{"compound": "Nb2Rh4ZnHg", "space_group": "Cmmm", "method": "LDA", "average DOS within approximately ±0.4 eV of the Fermi level [states/eV per atom]": 0.443}
{"compound": "MnZn2CoSe4", "space_group": "P-42m", "method": "PBEsol", "remark": "doubtful", "average DOS within approximately ±0.4 eV of the Fermi level [states/eV per atom]": 0.477, "electron spin polarization in an energy window around EF [%]": 95.34, "arithmetic mean of the Voigt and Reuss shear moduli [GPa]": 19.19, "E_VRH [GPa]": 47.69, "maximum zone-centre vibrational frequency of the computational cell [cm^-1]": 278.3, "maximum local spin moment [Bohr magnetons]": 3.341}
{"compound": "CoRu3Sn8", "space_group": "P422", "method": "optB86b-vdW", "average DOS within approximately ±0.4 eV of the Fermi level [states/eV per atom]": 0.675}
{"compound": "Pd6AgAu3Sn2", "space_group": "Cm", "method": "MS-PBEl", "average DOS within approximately ±0.4 eV of the Fermi level [states/eV per atom]": 0.317}
{"compound": "In4Ni4BiSb3", "space_group": "P-43m", "method": "HSE06", "average DOS within approximately ±0.4 eV of the Fermi level [states/eV per atom]": 0.339}
{"compound": "BaAgO2", "space_group": "Cmmm", "method": "r2SCAN+rVV10", "average DOS within approximately ±0.4 eV of the Fermi level [states/eV per atom]": 0.171}
{"compound": "PtAlGe", "space_group": "F-43m", "method": "r2SCAN+SOC", "remark": "doubtful", "average DOS within approximately ±0.4 eV of the Fermi level [states/eV per atom]": 0.288}
{"compound": "Ga6AlBi7", "space_group": "R3m", "method": "r2SCAN+D4", "average DOS within approximately ±0.4 eV of the Fermi level [states/eV per atom]": 0.083}